1. Sn4SrBa3O12 (space group Pmm2), +1.2% uniaxial strain parallel to [100]: PBEsol total energy per atom referenced to zero strain 1.363 meV atom⁻¹, axial stress under uniaxial loading (tensile positive) 2.763 GPa
2. Sr2HfTiO6 (space group P4/mmm), +0.5% uniaxial strain along [100]: PBEsol total energy per atom referenced to zero strain 0.228 meV atom⁻¹, axial stress under uniaxial loading (tensile positive) 1.286 GPa